Calculated properties

| Crystal | Theory | Remark | Activation barrier from the separately adsorbed reactants [eV] |
|---|---|---|---|
| the reaction Ir(C2H5)F5* + H* → IrF5* + C2H6* on Ir(111) | rev-vdW-DF2 | this method missed its lab check; the saddle is only one stage's, and another may be higher; DFT didn't follow the whole path; further bonds break past the saddle | 1.08 |